clean (0001) surface of ruthenium, triethylaluminium adsorbed on a full inhibitor layer of (dimethylamino)trimethylsilane (bound by SiMe3(NMe2) → SiC5H14N* + ½ H2; 1.9 per nm²), less one molecule per cell,, slab cell with a surface area of 1.57 nm²
functional: r²SCAN+rVV10
minimum Al(molecule)–Ru(surface) distance: 2.51 Å
vertical position of the precursor's Al atom relative to the topmost non-hydrogen atom of the unperturbed layer, positive above: -2.6 Å
net molecular charge in the adsorbed state (Bader partitioning): 0.39 e